Simulation summary

crystal	space group	functional	result
orthorhombic La2Ag4Zn3	No. 69	DFT (r2SCAN)	mean La Bader volume 22.2 Å^3; mean Ag Bader volume 21.9 Å^3; mean Zn Bader volume 17.4 Å^3
orthorhombic Sc6Ga2Sn	No. 71	DFT (r2SCAN)	mean Sc Bader volume 16.2 Å^3; mean Ga Bader volume 29.9 Å^3; mean Sn Bader volume 42.4 Å^3
trigonal MnScInF6	No. 149	r²SCAN+U	mean Mn Bader volume 10.4 Å^3; mean Sc Bader volume 8.2 Å^3; mean In Bader volume 30.8 Å^3; mean F Bader volume 17.1 Å^3
tetragonal IrPtAl2	No. 123	DFT (r2SCAN)	mean Pt Bader volume 23.1 Å^3; mean Ir Bader volume 23.6 Å^3; mean Al Bader volume 4.5 Å^3